First-principles data

crystal & space group & case & functional & remark & result \\
\hline
CoNi2Si3P6 & C2 & - & MACE-MPA-0 (machine-learned potential) & - & bulk elastic modulus 76 GPa \\
TaAlF6 & Fm-3m & - & HSE06 hybrid DFT & doubtful & avg. NN distance at the Al site (6 neighbors) 2.675 Å \\
Sn2GeSiO8 & C2/m & - & DFT-LDA & - & directional harmonic mean hole mass ⟨1/mh*⟩⁻¹ 1.360 m0 \\
PbSn5Se6 & C2/m & - & PET-OMat-S (machine-learned potential) & without LO-TO splitting & top zone-centre optical mode 134 cm^-1 \\
Y2TaNbSi2 & P-4m2 & - & DFT (PBEsol) & - & formation energy -0.67 eV/atom \\
La4Y2O9 & P3m1 & - & DFT (PBEsol) & - & elastic constant C33 145.7 GPa; elastic constant C44 68.81 GPa; Hill-averaged Poisson ratio 0.360; aggregate compressional wave velocity VP 5.338 km s⁻¹; polycrystalline shear wave velocity 2.495 km s⁻¹; Debye temperature from elastic constants 338.5 K \\
Hf2Zr2S3Se5 & P3m1 & biaxially strained by +3% in the (0001) plane & HSE06+D3(BJ) & - & average volume per atom 23.9 A^3/atom \\
Ba5MgS6 & C2/m & - & DFT (PBEsol) & - & average volume per atom 29.3 A^3/atom \\
HfPt2Au & I4/mmm & +1% biaxial strain in the (001) plane, other dimensions held & r2SCAN meta-GGA & - & lowest ω_opt(Γ) (< 0 if imaginary) 103.2 cm^-1 \\
Cs2Ac2SeS3 & Pm & - & DFT (PBEsol) & - & formation energy -1.87 eV/atom \\
CsK2LiCl4 & Cmmm & - & DFT (PBEsol) & - & Voigt–Reuss–Hill shear modulus 8.45 GPa; Young's modulus (Voigt–Reuss–Hill average) 22.13 GPa; highest zone-center phonon frequency of the computed cell 211.0 cm^-1; Hill-averaged Poisson ratio 0.309; aggregate compressional wave velocity VP 3.423 km s⁻¹; polycrystalline shear wave velocity 1.800 km s⁻¹ \\
Ta3Ag & Pm-3n & - & SevenNet-l3i5 (machine-learned potential) & - & average volume per atom 18.2 A^3/atom \\
LaSc2NC2 & P-3m1 & - & r2SCAN meta-GGA & - & mass density 5.083 g/cm³; average nearest-neighbor distance ⟨dNN⟩ 2.397 Å; lattice constant a 3.401 Å; lattice parameter c 8.699 Å; avg. NN distance at the C site (3 neighbors) 2.391 Å \\
BaSrZn2O2S2 & P3m1 & - & MVS & - & computed band gap 3.46 eV \\
BaAs2O4 & R-3m & - & SevenNet-0+D3(BJ) (machine-learned potential) & - & lowest ω_opt(Γ) (< 0 if imaginary) -104.8 cm^-1 \\
YSeO3F & P2_1/m & +0.75% [100] uniaxial strain & PET-MAD-S 1.6 (machine-learned potential) & - & strain energy per atom 0.422 meV/atom; uniaxial stress (+ tensile, − compressive) 1.078 GPa \\